Calculated properties

PtAlCrSe4 (No. 156) was studied in r²SCAN+rVV10, where its heat of formation equals -0.68 eV/atom.

Sc4B3Bi (No. 65) was studied in DFT (r2SCAN), where its heat of formation equals -0.38 eV/atom.

AuSbSe2 (C2/c) was studied in r²SCAN+rVV10, where its heat of formation equals -0.19 eV/atom.

Within DFT (r2SCAN), Co8B (No. 225) is found to have a heat of formation of 0.11 eV/atom.

RhHfO2(BO3) (No. 113) was studied in DFT (r2SCAN), where its heat of formation equals -2.36 eV/atom.

Within DFT (r2SCAN), Zn3ScN3 (No. 194) is found to have a heat of formation of -0.65 eV/atom.

Within DFT (r2SCAN), ordered Sc0.5In0.5N (No. 10) is found to have a heat of formation of -0.99 eV/atom.

Within DFT (r2SCAN), CoIn (No. 191) is found to have a heat of formation of 0.02 eV/atom.

Ag2Zn3SiAs4 (I41/a) was studied in r²SCAN+rVV10, where its heat of formation equals 0.01 eV/atom.

Fe4GeP3 (No. 6) was studied in DFT (r2SCAN), where its heat of formation equals -0.30 eV/atom.

Within DFT (r2SCAN), TiTc3O12 (No. 160) is found to have a heat of formation of -1.68 eV/atom.

MgO (P42/mnm) was studied in DFT (r2SCAN), where its heat of formation equals -2.83 eV/atom. Experimentally, MgO (periclase, Fm-3m) has a formation enthalpy of -601.7 kJ/mol (298 K, coarse crystals).